ordered Ga0.75Al0.25As0.75Sb0.25 (R3m), [0001]–[1-100] shear strain: +2.4% / r2SCAN meta-GGA / min. optical phonon freq. at Γ (imag. as negative): 44.17 cm-1